HCl-mediated Ge–O bond scission in the GeO2 model cluster GeF3-OGe(OH)3 in water, 3 further explicit waters, etchant at 1 mol/L, its parts already together, associative path / ωB97M-V/SMD//B3LYP-D4 (remark: this method missed its lab check) / gas-phase electronic energy component of the Gibbs free energy of activation at 25 °C: -9.8 kJ/mol / continuum solvation component of the Gibbs free energy barrier at 25 °C: 32.4 kJ/mol / zero-point vibrational energy (ZPVE) contribution to the Gibbs energy of activation at 25 °C: 0.1 kJ/mol / ΔH_therm contribution to ΔG‡(25 °C): -2.4 kJ/mol / −TΔ‡S (25 °C): 4.4 kJ/mol
Si–N bond-breaking reaction between H3PO4 and Si(NHSiH3)2F-NHSiH3 (silicon nitride in the cluster approximation) under aqueous conditions, 3 further explicit waters, etchant at 1 mol/L, associative path / ωB97M-V/SMD//B3LYP-D4 (remark: this method missed its lab check; ωB97M-V's Si-N barriers are far below those from measured etch rates) / gas-phase electronic energy component of the Gibbs free energy of activation at 25 °C: -106.5 kJ/mol / continuum solvation component of the Gibbs free energy barrier at 25 °C: 83.6 kJ/mol / zero-point vibrational energy (ZPVE) contribution to the Gibbs energy of activation at 25 °C: 7.6 kJ/mol / ΔH_therm contribution to ΔG‡(25 °C): -1.2 kJ/mol / −TΔ‡S (25 °C): 58.3 kJ/mol
aqueous cleavage of the Si-O bond of Si(CH3)3-OSi(OH)3 (a cluster model of a silylated oxide or low-k film) by HF2⁻ with NH4⁺, 3 further explicit waters, etchant at 1 mol/L, its parts already together, direct path with no adduct / ωB97M-V/SMD//B3LYP-D4 (remark: this method missed its lab check) / gas-phase electronic energy component of the Gibbs free energy of activation at 25 °C: 142.6 kJ/mol / continuum solvation component of the Gibbs free energy barrier at 25 °C: -113.3 kJ/mol / zero-point vibrational energy (ZPVE) contribution to the Gibbs energy of activation at 25 °C: 1.6 kJ/mol / ΔH_therm contribution to ΔG‡(25 °C): 4.3 kJ/mol / −TΔ‡S (25 °C): 42.1 kJ/mol
Si–N bond-breaking reaction between HF and Si(NH2)F2-N(SiH3)2 (silicon nitride in the cluster approximation) under aqueous conditions, 3 further explicit waters, etchant at 1 mol/L, associative path / ωB97M-V/SMD//B3LYP-D4 (remark: this method missed its lab check; ωB97M-V's Si-N barriers are far below those from measured etch rates) / gas-phase electronic energy component of the Gibbs free energy of activation at 25 °C: -26.9 kJ/mol / continuum solvation component of the Gibbs free energy barrier at 25 °C: 8.1 kJ/mol / zero-point vibrational energy (ZPVE) contribution to the Gibbs energy of activation at 25 °C: 4.0 kJ/mol / ΔH_therm contribution to ΔG‡(25 °C): -1.7 kJ/mol / −TΔ‡S (25 °C): 54.5 kJ/mol
the aqueous cleavage of the Si-C bond of Si(OSiH3)(OH)2-CH3 (a cluster model of a low-k organosilicate) by acid hydrolysis with H3O⁺, 3 further explicit waters, etchant at 1 mol/L, dissociative path / ωB97M-V/SMD//B3LYP-D4 (remark: this method missed its lab check; probably too high, as the hydronium must stay beside the bond) / gas-phase electronic energy component of the Gibbs free energy of activation at 25 °C: 70.7 kJ/mol / continuum solvation component of the Gibbs free energy barrier at 25 °C: 47.5 kJ/mol / zero-point vibrational energy (ZPVE) contribution to the Gibbs energy of activation at 25 °C: 2.1 kJ/mol / ΔH_therm contribution to ΔG‡(25 °C): -4.2 kJ/mol / −TΔ‡S (25 °C): 61.3 kJ/mol
the aqueous cleavage of the Si-N bond of Si(NH2)2F-NHSiH3 (a cluster model of silicon nitride) by H3PO4 with H3O⁺, 3 further explicit waters, etchant at 1 mol/L, its parts already together, associative path / ωB97M-V/SMD//B3LYP-D4 (remark: this method missed its lab check; probably overstates the barrier, as another protonated group would leave first; ωB97M-V's Si-N barriers are far below those from measured etch rates) / gas-phase electronic energy component of the Gibbs free energy of activation at 25 °C: 40.4 kJ/mol / continuum solvation component of the Gibbs free energy barrier at 25 °C: 16.8 kJ/mol / zero-point vibrational energy (ZPVE) contribution to the Gibbs energy of activation at 25 °C: -9.4 kJ/mol / ΔH_therm contribution to ΔG‡(25 °C): 1.1 kJ/mol / −TΔ‡S (25 °C): -3.2 kJ/mol
Si-N bond breaking by HF2⁻(aq) in SiCN modeled as a Si(NH2)3-N(CH3)SiH3 cluster, 3 further explicit waters, etchant at 1 mol/L, associative path / ωB97M-V/SMD//B3LYP-D4 (remark: this method missed its lab check; probably overstates the barrier, as another protonated group would leave first; ωB97M-V's Si-N barriers are far below those from measured etch rates) / gas-phase electronic energy component of the Gibbs free energy of activation at 25 °C: 85.4 kJ/mol / continuum solvation component of the Gibbs free energy barrier at 25 °C: -22.1 kJ/mol / zero-point vibrational energy (ZPVE) contribution to the Gibbs energy of activation at 25 °C: -4.0 kJ/mol / ΔH_therm contribution to ΔG‡(25 °C): -0.8 kJ/mol / −TΔ‡S (25 °C): 4.0 kJ/mol
aqueous Si-O scission with F⁻ as the etching species (Si(OH)3-OSiF3 cluster for SiO2), 3 further explicit waters, etchant at 1 mol/L, associative path / ωB97M-V/SMD//B3LYP-D4 (remark: this method missed its lab check) / gas-phase electronic energy component of the Gibbs free energy of activation at 25 °C: -158.0 kJ/mol / continuum solvation component of the Gibbs free energy barrier at 25 °C: 102.5 kJ/mol / zero-point vibrational energy (ZPVE) contribution to the Gibbs energy of activation at 25 °C: 16.4 kJ/mol / ΔH_therm contribution to ΔG‡(25 °C): -5.7 kJ/mol / −TΔ‡S (25 °C): 69.1 kJ/mol
silicon nitride wet-etch step in which aqueous H3O⁺ breaks the Si-N bond of the model cluster Si(NH2)2(OH)-NHSiH3 by acid hydrolysis, no further explicit waters, etchant at 1 mol/L, associative path / ωB97M-V/SMD//B3LYP-D4 (remark: this method missed its lab check; probably overstates the barrier, as another protonated group would leave first; with so few waters the separated reactants lie too high, so the etchant seems too reactive; ωB97M-V's Si-N barriers are far below those from measured etch rates) / gas-phase electronic energy component of the Gibbs free energy of activation at 25 °C: 128.6 kJ/mol / continuum solvation component of the Gibbs free energy barrier at 25 °C: 7.9 kJ/mol / zero-point vibrational energy (ZPVE) contribution to the Gibbs energy of activation at 25 °C: -14.6 kJ/mol / ΔH_therm contribution to ΔG‡(25 °C): -2.1 kJ/mol / −TΔ‡S (25 °C): 4.2 kJ/mol
HCl-mediated Si–O bond scission in the SiO2 model cluster Si(OH)2F-OSi(OH)3 in water, 3 further explicit waters, etchant at 1 mol/L, its parts already together, associative path / ωB97M-V/SMD//B3LYP-D4 (remark: this method missed its lab check) / gas-phase electronic energy component of the Gibbs free energy of activation at 25 °C: -29.0 kJ/mol / continuum solvation component of the Gibbs free energy barrier at 25 °C: 43.9 kJ/mol / zero-point vibrational energy (ZPVE) contribution to the Gibbs energy of activation at 25 °C: 11.0 kJ/mol / ΔH_therm contribution to ΔG‡(25 °C): 0.0 kJ/mol / −TΔ‡S (25 °C): 54.3 kJ/mol
oxidative reaction of H2O2 with the Si–H bond of the silicon model cluster Si(SiH3)F2–H in aqueous medium, 3 further explicit waters, etchant at 1 mol/L, multistep oxidation / ωB97M-V/SMD//B3LYP-D4 (remark: this method missed its lab check; probably too high, as this functional overestimates saddles with a long O-O bond) / gas-phase electronic energy component of the Gibbs free energy of activation at 25 °C: 6.0 kJ/mol / continuum solvation component of the Gibbs free energy barrier at 25 °C: 40.2 kJ/mol / zero-point vibrational energy (ZPVE) contribution to the Gibbs energy of activation at 25 °C: -2.3 kJ/mol / ΔH_therm contribution to ΔG‡(25 °C): -1.8 kJ/mol / −TΔ‡S (25 °C): 55.1 kJ/mol
Ge-Si oxidation reaction of GeH(SiH3)2-SiH3 (a molecular model of SiGe) with aqueous peroxyacetic acid, 3 further explicit waters, etchant at 1 mol/L, one-step oxidation / ωB97M-V/SMD//B3LYP-D4 (remark: this method missed its lab check; ωB97M-V's barriers for Ge and SiGe are far above those from measured etch rates) / gas-phase electronic energy component of the Gibbs free energy of activation at 25 °C: 100.9 kJ/mol / continuum solvation component of the Gibbs free energy barrier at 25 °C: -45.6 kJ/mol / zero-point vibrational energy (ZPVE) contribution to the Gibbs energy of activation at 25 °C: 1.9 kJ/mol / ΔH_therm contribution to ΔG‡(25 °C): -0.2 kJ/mol / −TΔ‡S (25 °C): 54.9 kJ/mol
Ge–H bond oxidation in Ge(GeH3)F2-H (germanium cluster model) by aqueous H2O2, 3 further explicit waters, etchant at 1 mol/L, multistep oxidation / ωB97M-V/SMD//B3LYP-D4 (remark: this method missed its lab check; probably too high, as this functional overestimates saddles with a long O-O bond; ωB97M-V's barriers for Ge and SiGe are far above those from measured etch rates) / gas-phase electronic energy component of the Gibbs free energy of activation at 25 °C: 38.9 kJ/mol / continuum solvation component of the Gibbs free energy barrier at 25 °C: 37.5 kJ/mol / zero-point vibrational energy (ZPVE) contribution to the Gibbs energy of activation at 25 °C: 2.3 kJ/mol / ΔH_therm contribution to ΔG‡(25 °C): -1.8 kJ/mol / −TΔ‡S (25 °C): 57.1 kJ/mol
Ti(OH)3-NHTi(OH)3 + HBr reaction in water (Ti–N cleavage, cluster model of an oxidized Ti nitride surface), 3 further explicit waters, etchant at 1 mol/L, its parts already together, a path on which the metal first binds the new group / ωB97M-V/SMD//B3LYP-D4 (remark: this method missed its lab check; the metal has fewer neighbors than in many solids, so may react far more easily than its film; the metal may hold too few waters; ωB97M-V's barriers on metals are below measured ones; forms with a further bridge, which can be much lower, were left out) / gas-phase electronic energy component of the Gibbs free energy of activation at 25 °C: 52.3 kJ/mol / continuum solvation component of the Gibbs free energy barrier at 25 °C: -9.2 kJ/mol / zero-point vibrational energy (ZPVE) contribution to the Gibbs energy of activation at 25 °C: -5.7 kJ/mol / ΔH_therm contribution to ΔG‡(25 °C): 2.0 kJ/mol / −TΔ‡S (25 °C): -4.7 kJ/mol
Si–N bond-breaking reaction between OH⁻ and a cluster mimicking silicon nitride (Si(OH)3-NHSi(OH)3) under aqueous conditions, 3 further explicit waters, etchant at 1 mol/L, associative path / ωB97M-V/SMD//B3LYP-D4 (remark: this method missed its lab check; ωB97M-V's Si-N barriers are far below those from measured etch rates) / gas-phase electronic energy component of the Gibbs free energy of activation at 25 °C: 52.7 kJ/mol / continuum solvation component of the Gibbs free energy barrier at 25 °C: -0.2 kJ/mol / zero-point vibrational energy (ZPVE) contribution to the Gibbs energy of activation at 25 °C: -8.8 kJ/mol / ΔH_therm contribution to ΔG‡(25 °C): -3.3 kJ/mol / −TΔ‡S (25 °C): 7.0 kJ/mol
the aqueous cleavage of the Si-O bond of Si(NH2)(OH)2-OSiH3 (a cluster model of silicon oxynitride) by HF with H3O⁺, 3 further explicit waters, etchant at 1 mol/L, its parts already together, associative path / ωB97M-V/SMD//B3LYP-D4 (remark: this method missed its lab check; probably overstates the barrier, as another protonated group would leave first) / gas-phase electronic energy component of the Gibbs free energy of activation at 25 °C: -9.3 kJ/mol / continuum solvation component of the Gibbs free energy barrier at 25 °C: 66.8 kJ/mol / zero-point vibrational energy (ZPVE) contribution to the Gibbs energy of activation at 25 °C: -9.2 kJ/mol / ΔH_therm contribution to ΔG‡(25 °C): 3.2 kJ/mol / −TΔ‡S (25 °C): -7.3 kJ/mol
the aqueous cleavage of the Si-N bond of Si(OH)3-N(SiH3)2 (a cluster model of silicon nitride) by H2SO4, 3 further explicit waters, etchant at 1 mol/L, its parts already together, associative path / ωB97M-V/SMD//B3LYP-D4 (remark: this method missed its lab check; ωB97M-V's Si-N barriers are far below those from measured etch rates) / gas-phase electronic energy component of the Gibbs free energy of activation at 25 °C: -136.1 kJ/mol / continuum solvation component of the Gibbs free energy barrier at 25 °C: 107.1 kJ/mol / zero-point vibrational energy (ZPVE) contribution to the Gibbs energy of activation at 25 °C: 11.3 kJ/mol / ΔH_therm contribution to ΔG‡(25 °C): -1.0 kJ/mol / −TΔ‡S (25 °C): 60.4 kJ/mol
aqueous cleavage of the Ge-N bond of Ge(OH)3-NHGeH3 (a cluster model of germanium oxynitride) by acid hydrolysis with H3O⁺, 3 further explicit waters, etchant at 1 mol/L, associative path / ωB97M-V/SMD//B3LYP-D4 (remark: this method missed its lab check) / gas-phase electronic energy component of the Gibbs free energy of activation at 25 °C: 66.5 kJ/mol / continuum solvation component of the Gibbs free energy barrier at 25 °C: -14.0 kJ/mol / zero-point vibrational energy (ZPVE) contribution to the Gibbs energy of activation at 25 °C: -6.5 kJ/mol / ΔH_therm contribution to ΔG‡(25 °C): -3.2 kJ/mol / −TΔ‡S (25 °C): 5.3 kJ/mol
the aqueous oxidation of the Si-Si bond of SiF-Si at a corner of a ten-atom cage cut from silicon and capped with H, as on a (111) face (a cluster model of silicon) by H2O2, 3 further explicit waters, etchant at 1 mol/L, multistep oxidation / ωB97M-V/SMD//B3LYP-D4 (remark: this method missed its lab check) / gas-phase electronic energy component of the Gibbs free energy of activation at 25 °C: 31.0 kJ/mol / continuum solvation component of the Gibbs free energy barrier at 25 °C: 1.3 kJ/mol / zero-point vibrational energy (ZPVE) contribution to the Gibbs energy of activation at 25 °C: -2.2 kJ/mol / ΔH_therm contribution to ΔG‡(25 °C): -2.2 kJ/mol / −TΔ‡S (25 °C): 59.6 kJ/mol
the aqueous cleavage of the Si-O bond of SiH-O at a corner of the cage Si4O6, whose other corners bear H (a cluster model of hydrogen silsesquioxane) by F⁻, 3 further explicit waters, etchant at 1 mol/L, associative path / ωB97M-V/SMD//B3LYP-D4 (remark: this method missed its lab check; rough, as its top isn't a saddle) / gas-phase electronic energy component of the Gibbs free energy of activation at 25 °C: -20.6 kJ/mol / continuum solvation component of the Gibbs free energy barrier at 25 °C: -3.6 kJ/mol / zero-point vibrational energy (ZPVE) contribution to the Gibbs energy of activation at 25 °C: 11.6 kJ/mol / ΔH_therm contribution to ΔG‡(25 °C): -0.5 kJ/mol / −TΔ‡S (25 °C): 56.8 kJ/mol
aqueous-phase silicon–nitrogen bond scission by two HF in silicon nitride modeled as the Si(NHSiH3)2(OH)-NHSiH3 cluster, 3 further explicit waters, etchant at 1 mol/L, its parts already together, associative path / ωB97M-V/SMD//B3LYP-D4 (remark: this method missed its lab check; ωB97M-V's Si-N barriers are far below those from measured etch rates) / gas-phase electronic energy component of the Gibbs free energy of activation at 25 °C: -26.6 kJ/mol / continuum solvation component of the Gibbs free energy barrier at 25 °C: -3.8 kJ/mol / zero-point vibrational energy (ZPVE) contribution to the Gibbs energy of activation at 25 °C: 12.7 kJ/mol / ΔH_therm contribution to ΔG‡(25 °C): -0.2 kJ/mol / −TΔ‡S (25 °C): 57.6 kJ/mol
aqueous cleavage of the Si-Si bond of SiH2(OH)-SiH2PH2 (a cluster model of phosphorus-doped silicon) by F⁻, 3 further explicit waters, etchant at 1 mol/L, associative path / ωB97M-V/SMD//B3LYP-D4 (remark: this method missed its lab check) / gas-phase electronic energy component of the Gibbs free energy of activation at 25 °C: -113.5 kJ/mol / continuum solvation component of the Gibbs free energy barrier at 25 °C: 93.7 kJ/mol / zero-point vibrational energy (ZPVE) contribution to the Gibbs energy of activation at 25 °C: 10.7 kJ/mol / ΔH_therm contribution to ΔG‡(25 °C): -3.5 kJ/mol / −TΔ‡S (25 °C): 62.1 kJ/mol
the aqueous cleavage of the Si-N bond of Si(NH2)2F-NHSiH3 (a cluster model of silicon nitride) by OH⁻, 3 further explicit waters, etchant at 1 mol/L, associative path / ωB97M-V/SMD//B3LYP-D4 (remark: this method missed its lab check; ωB97M-V's Si-N barriers are far below those from measured etch rates) / gas-phase electronic energy component of the Gibbs free energy of activation at 25 °C: -73.1 kJ/mol / continuum solvation component of the Gibbs free energy barrier at 25 °C: 57.9 kJ/mol / zero-point vibrational energy (ZPVE) contribution to the Gibbs energy of activation at 25 °C: 10.7 kJ/mol / ΔH_therm contribution to ΔG‡(25 °C): -3.1 kJ/mol / −TΔ‡S (25 °C): 59.1 kJ/mol
the aqueous cleavage of the Ge-H bond of Ge(SiH3)(OH)2-H (a cluster model of SiGe) by HF2⁻, 3 further explicit waters, etchant at 1 mol/L, associative path / ωB97M-V/SMD//B3LYP-D4 (remark: this method missed its lab check; ωB97M-V's barriers for Ge and SiGe are far above those from measured etch rates) / gas-phase electronic energy component of the Gibbs free energy of activation at 25 °C: -22.4 kJ/mol / continuum solvation component of the Gibbs free energy barrier at 25 °C: 70.3 kJ/mol / zero-point vibrational energy (ZPVE) contribution to the Gibbs energy of activation at 25 °C: 5.2 kJ/mol / ΔH_therm contribution to ΔG‡(25 °C): -1.0 kJ/mol / −TΔ‡S (25 °C): 55.6 kJ/mol